Calculated properties

According to DFT-PBEsol, GaAl$_{6}$P$_{6}$As (R3m) has a calculated energy band gap of 1.22 eV. At the SOGGA11 level, Fe$_{2}$RuCo$_{3}$Ga$_{6}$ (C2/m) (remark: doubtful: the cell and its end members may not have kept one structure) shows a mixing enthalpy with respect to P4/mmm FeCoGa$_{2}$ and P4/mmm RuCoGa$_{2}$ of 3.088 meV atom⁻¹. At the DFT (r2SCAN) level, silver aluminum ditelluride (Pmn2$_{1}$) ((100) biaxial strain, ε = -0.8%) shows a minimum optical phonon frequency ω$_{min}$ at the Γ point (imaginary modes negative) of 21.03 cm^-1. According to DFT (r2SCAN), AgInSnO$_{4}$ (I-4) has a ρ$_{calc}$ of 5.285 g cm⁻³, a nearest-neighbor distance averaged over all atoms of 2.029 Å, a cell length a of 5.466 Å, a c lattice constant of 8.527 Å and a mean distance between the indium site and the 4 closest atoms of 2.052 Å.